Computed values

cubic AsGa, Re on the Ga site, charge q = 0, n_def = 1×10²⁰ cm⁻³ | r2SCAN + T-matrix and Boltzmann transport (remark: this method missed its lab check) | phonon thermal conductivity degradation (T = 300 K): 30 % | Δ(1/κ) at 300 K: 9.9 m K/kW
cubic AlP, B on the Al site, charge q = 0, n_def = 1×10²⁰ cm⁻³ | PBEsol (partly with r2SCAN force constants) + T-matrix and Boltzmann transport (remark: the same calculation in r2SCAN missed its lab check) | phonon thermal conductivity degradation (T = 300 K): 29 % | Δ(1/κ) at 300 K: 5.0 m K/kW
beta-Ga2O3 (C2/m), Sb on Ga's site, octahedral Ga site, neutral, 1e20 defects/cm³, averaged over directions | r2SCAN + T-matrix and Boltzmann transport (remark: this method missed its lab check; probably a little high, from the phonon mesh) | phonon thermal conductivity degradation (T = 300 K): 28 % | Δ(1/κ) at 300 K: 21 m K/kW
diamond (C), Na in an interstitial position, N_defect = 1e20 cm^-3, charge state +1, free-carrier scattering omitted | HSE06 (partly with r2SCAN force constants) + T-matrix and Boltzmann transport (remark: the same calculation in r2SCAN missed its lab check on dopants that give free carriers; from a small supercell, whose images affect the defect strongly) | phonon thermal conductivity degradation (T = 300 K): 74 % | Δ(1/κ) at 300 K: 1.1 m K/kW